Calculated properties

HfN (Fm-3m), H trapped at a vacancy of Hf, H next to 1 N | r2SCAN | vibrational energy ħω of H in the fixed host (lowest of three modes): 86 meV | vibrational energy ħω of H in the fixed host (middle of three modes): 86 meV | vibrational energy ħω of H in the fixed host (highest of three modes): 391 meV